| compound | space group | case | functional | density of states within about 0.2 eV of the Fermi energy [states/eV per atom] | mean Fermi speed [10⁵ m/s] |
|---|---|---|---|---|---|
| CdMoHf2 | #123 | on the lattice of Hf2MoIn | HSE12s | 0.532 | 4.647 |